Simulation summary

Within DFT (r2SCAN), SnCdS2 in P-3m1, trigonal (on the lattice of SnHgS2) is found to have a single-crystal elastic constant C13 of 4.36 GPa, a single-crystal elastic constant C33 of 12.73 GPa, a single-crystal elastic constant C44 of 1.27 GPa and a ν_H of 0.316.

Ba4Zr3O10 in I4/mmm, tetragonal (at 4 GPa) was studied in hybrid DFT (HSE06), where its calculated bandgap energy equals 4.8 eV.

Within DFT (r2SCAN), Re2SSe3 in P3m1, trigonal is found to have an electronic density of states near the Fermi level (within about 0.2 eV) of 0.941 states/eV per atom.

TlAlW2O8 in P-3m1, trigonal was studied in EV93, where its average electronic part of the relative permittivity equals 2.995, its strong optical absorption onset E_onset at 10 μm⁻¹ equals 5.099 eV, its reflectance at 589 nm equals 10.46 %, its refractive index at 589 nm equals 1.956, its extinction coefficient κ (λ = 589 nm) equals 0.000 and its refractive index at 193 nm equals 1.946.

Ba5SSe4 in Immm, orthorhombic was studied in SevenNet-0 (machine-learned potential), where its ΔH_f equals -2.1 eV/atom.

AuPt2CoGe2 in P-6m2 was studied in DFT (PBEsol), where its ΔH_f equals 0.0 eV/atom.

Fr4NaAg3S4 in C2/m was studied in DFT (r2SCAN), where its electron effective mass m* equals 0.52 m_0.

Within DFT (r2SCAN), KVSe2 in P63/mmc, hexagonal is found to have a V/N of 21 Å^3/atom.

Within hybrid DFT (HSE06), TiRuNi2Ge2 in P4mm, tetragonal is found to have a V/N of 13 Å^3/atom.

HfTaC2 in R-3m (-3% biaxial strain in the (10-10) plane, other dimensions held) was studied in DFT (r2SCAN), where its average nearest-neighbour interatomic distance equals 2.202 Å, its shortest bond length from Hf to its first coordination sphere equals 2.239 Å and its longest Hf bond length in the first coordination shell equals 2.271 Å.

Ti2Ta2Nb2C3 in C2/m, monoclinic (+1.5% uniaxial strain along [100], other dimensions held) was studied in DFT (PBEsol), where its electronic density of states near the Fermi level (within about 0.2 eV) equals 0.516 states/eV per atom, its strain energy equals 2.735 meV per atom and its uniaxial stress (+ tensile, − compressive) equals 4.814 GPa.

Hf2RuNiBi2 in I-42d, tetragonal was studied in hybrid DFT (HSE06), where its incompressibility equals 134 GPa.

Within DFT (LDA), MAX-phase Zr2InN (-0.5% uniaxial strain along [0001]) is found to have an electronic density of states near the Fermi level (within about 0.2 eV) of 0.414 states/eV per atom.

Within DFT (PBEsol), simple cubic Si (+0.75% biaxial strain in the (001) plane) is found to have a longest Si bond length in the first coordination shell of 2.536 Å.

ZnHgSSe in P3m1, trigonal (-4.5% biaxial strain in the (10-10) plane) was studied in hybrid DFT (HSE06), where its V/N equals 23 Å^3/atom.

Sn3SiO8 in C222, orthorhombic was studied in SevenNet-l3i5+D3(BJ) (machine-learned potential), where its lowest optical phonon frequency at Γ (imaginary shown as negative) equals 67.21 cm^-1.

Within MACE-MPA-0+D3(BJ) (machine-learned potential), Ca2ZrTiO6 in P4/mmm is found to have a lowest optical phonon frequency at Γ (imaginary shown as negative) of -192.8 cm^-1.

IrMn in P4/mmm, tetragonal (+1.2% shear strain between [110] and [001]) was studied in rVV10, where its net magnetic moment μ equals 0.0 Bohr magnetons per atom.

TiZrS2Se2 in C2/m was studied in BEEF-vdW, where its V/N equals 24 Å^3/atom.

Al5N2PAs2 in Imm2 was studied in SCAN+rVV10 (remark: doubtful: it includes the strain energy of another functional's geometry), where its ΔH_f equals -0.8 eV/atom.

Co2N in Pbcn was studied in DFT (PBEsol), where its electronic density of states near the Fermi level (within about 0.4 eV) equals 0.992 states/eV per atom, its G_H equals 91.70 GPa, its aggregate Young's modulus Y (VRH) equals 249.4 GPa, its ν_H equals 0.360, its longitudinal sound speed in the polycrystalline material equals 7.090 km s⁻¹ and its transverse sound velocity v_t of the polycrystalline aggregate equals 3.316 km s⁻¹.

Zn2Ni12CuAg in Cmmm (-2.25% biaxial strain in the (001) plane) was studied in DFT (PBEsol), where its electronic density of states near the Fermi level (within about 0.4 eV) equals 1.321 states/eV per atom, its spin polarization around the Fermi energy equals -40.96 %, its maximum site-projected spin moment equals 0.465 Bohr magnetons, its strain energy equals 11.54 meV per atom and its avg. in-plane stress (+ = tension) equals -7.534 GPa.

Ni3Cu in Pmmn, orthorhombic was studied in MACE-MPA-0 (machine-learned potential), where its incompressibility equals 164 GPa.

Ca2LaInSi in I4mm, tetragonal (-1.5% biaxial strain in the (001) plane, other dimensions held) was studied in DFT (r2SCAN), where its electronic density of states near the Fermi level (within about 0.2 eV) equals 0.925 states/eV per atom, its strain energy equals 4.111 meV per atom and its avg. in-plane stress (+ = tension) equals -1.481 GPa.